First-principles data

With RPA@r2SCAN, we obtain for SrPtP6 (C2/m) an enthalpy of formation of -0.49 eV atom⁻¹.
Calculations on orthorhombic O1 P3 Zr4 (Cmmm) with SevenNet-l3i5 (machine-learned potential) yield a lowest zone-centre optic mode frequency (negative when imaginary) of -156.8 cm⁻¹.
Calculations on orthorhombic Co1 Ir2 Mo1 (Cmcm) (biaxial ε_∥ = +0.75%, (001) plane) with r²SCAN yield a cell volume per atom of 13.6 Å³ per atom.
With PBEsol, we obtain for Sc2MnFeIr2Al2 (P-4m2) a single-crystal elastic constant C44 of 103.3 GPa, a ν (Hill average) of 0.273, a longitudinal wave velocity of the polycrystalline aggregate of 5.404 km s⁻¹, a transverse acoustic velocity v_T in polycrystalline form of 3.021 km s⁻¹ and a Debye temperature from elastic wave velocities of 411.9 K.
With HSE06, we obtain for Cu2CdGeS3Se (Cm) a m_e* of 0.16 m0.
In the lab, Bi2Te3 (R-3m) shows a smallest direct gap of 0.18 eV. With r2SCAN+D3(BJ), we obtain for rhombohedral bismuth(III) telluride (R-3m) a theoretical lowest direct bandgap of 0.700 eV.
Calculations on Bi3O (P63/mcm) with TM yield a cell volume per atom of 23.1 Å³ per atom.
When unstrained Bi2Se3 (tetradymite, R-3m) is measured, the band gap is 0.27 eV (298 K). With HSE06, we obtain for orthorhombic bismuth triselenide (Pnma) (sheared by +1.5% between the [010] and [001] axes) a theoretical lowest direct bandgap of 1.514 eV.